Computed values

PtPd₂Ni₅Si₄ (platinum palladium nickel silicide) (space group Pm, No. 6), silicon-site arsenic (next to 5 Ni, 2 Pd and 2 Pt), 1/8 substitution / r²SCAN / electronic DOS in a window of about ±0.4 eV centered on the Fermi energy: 0.234 states/eV per atom
Ir5Ge7 (space group I4mm), neutral Ge vacancy (5-fold site), 36-atom cell / rev-vdW-DF2 / electronic DOS in a window of about ±0.4 eV centered on the Fermi energy: 0.368 states/eV per atom
W-Rh-Pt-Ni compound WRhPt₃Ni (space group Cmcm, No. 63) / HSE / electronic DOS in a window of about ±0.4 eV centered on the Fermi energy: 0.728 states/eV per atom
SbTe5 (space group P2/m), neutral Te-on-Sb antisite, 48-atom cell / r²SCAN / electronic DOS in a window of about ±0.4 eV centered on the Fermi energy: 0.359 states/eV per atom
Zr-Co-Sn compound Zr₆CoSn₂ (space group P-62m, No. 189), neutral zirconium-site vacancy (13-fold site), 27-site supercell / DFT-LDA / electronic DOS in a window of about ±0.4 eV centered on the Fermi energy: 1.042 states/eV per atom
Ru-Pt-Ga compound Ru₃PtGa₄ (space group R-3m, No. 166) / GGA-PBEsol / electronic DOS in a window of about ±0.4 eV centered on the Fermi energy: 0.416 states/eV per atom
NiZnAs (space group F-43m), neutral As-on-Ni antisite, 24-atom cell / GGA-PBEsol / electronic DOS in a window of about ±0.4 eV centered on the Fermi energy: 0.353 states/eV per atom
Ca2Ir3RhP4 (space group C222), As substituting for P (site 1 of 3), 1 in 12 / GGA-PBEsol / electronic DOS in a window of about ±0.4 eV centered on the Fermi energy: 0.443 states/eV per atom
TiNi₃Si₄ (titanium nickel silicide) (space group Pmc2₁, No. 26), silicon-site antimony (site 3 of 4), 6.25% Sb-doped / GGA-PBEsol / electronic DOS in a window of about ±0.4 eV centered on the Fermi energy: 0.441 states/eV per atom
Ca6Pt5Au (space group Immm), neutral O interstitial, 24-atom cell / DFT-LDA / electronic DOS in a window of about ±0.4 eV centered on the Fermi energy: 0.252 states/eV per atom
Ni-Cu-Al compound NiCu₃Al₂ (space group P3m1, No. 156) / DFT-LDA (remark: doubtful: a missing or small moment may come from starting with too little spin, or none) / electronic DOS in a window of about ±0.4 eV centered on the Fermi energy: 0.515 states/eV per atom
Ba₇Al₄Ge₉ (barium aluminum germanide) (space group Fmm2, No. 42), aluminum-site tin (4-fold site), 1/8 substitution / HSE12s / electronic DOS in a window of about ±0.4 eV centered on the Fermi energy: 0.262 states/eV per atom
Mg₂LaSi₂ (magnesium lanthanum silicide) (space group P4/mmm, No. 123) / optB88-vdW / electronic DOS in a window of about ±0.4 eV centered on the Fermi energy: 0.297 states/eV per atom
ZrWGe (zirconium tungsten germanide) (space group Pnma, No. 62) / rev-vdW-DF2 / electronic DOS in a window of about ±0.4 eV centered on the Fermi energy: 0.414 states/eV per atom
Zr₃Ti₃Ge₂P (space group P-62m, No. 189), titanium-site molybdenum, 1/9 substitution / r²SCAN / electronic DOS in a window of about ±0.4 eV centered on the Fermi energy: 0.535 states/eV per atom
La₉In₃C₂ (lanthanum indium carbide) (space group P-3m1, No. 164), neutral indium-on-lanthanum antisite defect (14-fold site), 28-site supercell / r²SCAN / electronic DOS in a window of about ±0.4 eV centered on the Fermi energy: 0.724 states/eV per atom
Ti₂PtNiCu₂Al₂ (space group P-4m2, No. 115), titanium-site vanadium, 1/8 substitution / GGA-PBEsol / electronic DOS in a window of about ±0.4 eV centered on the Fermi energy: 0.456 states/eV per atom
La-Pt-Au compound LaPt₂Au₂ (space group Immm, No. 71) / DFT-LDA / electronic DOS in a window of about ±0.4 eV centered on the Fermi energy: 0.379 states/eV per atom
ScMnFe₂C (scandium manganese iron carbide) (space group P4/mmm, No. 123), neutral scandium-on-iron antisite defect, 40-site supercell / GGA-PBEsol / electronic DOS in a window of about ±0.4 eV centered on the Fermi energy: 0.919 states/eV per atom / net spin magnetisation per cell: 0.000 μ_B / largest local spin magnetic moment μ_spin: 1.516 μ_B
YbPd₂Si₂ (ytterbium palladium silicide) (space group I4/mmm, No. 139), neutral ytterbium-site vacancy, 25-site supercell / GGA-PBEsol / electronic DOS in a window of about ±0.4 eV centered on the Fermi energy: 0.518 states/eV per atom
Ir3Rh3Al8 (space group Pm) / GGA-PBEsol / electronic DOS in a window of about ±0.4 eV centered on the Fermi energy: 0.407 states/eV per atom / alloy formation enthalpy from the R-3m parent compounds Ir₃Al₄ and Rh₃Al₄: 11.61 meV per atom
La-Ir-Rh compound La₃Ir₇Rh₂ (space group C2/m, No. 12), rhodium-site cobalt, 1/6 substitution / r²SCAN / electronic DOS in a window of about ±0.4 eV centered on the Fermi energy: 0.803 states/eV per atom / spin polarization around the Fermi energy: -3.41 % / net spin magnetisation per cell: 2.27 μ_B / largest local spin magnetic moment μ_spin: 1.969 μ_B
IrPt6Pd (space group P4/mmm), neutral Pd vacancy, 32-atom cell / r²SCAN / electronic DOS in a window of about ±0.4 eV centered on the Fermi energy: 1.406 states/eV per atom
In₄BSb₅ (space group Cm, No. 8), neutral antimony-site vacancy (next to 4 In), 30-site supercell / GGA-PBEsol / electronic DOS in a window of about ±0.4 eV centered on the Fermi energy: 0.262 states/eV per atom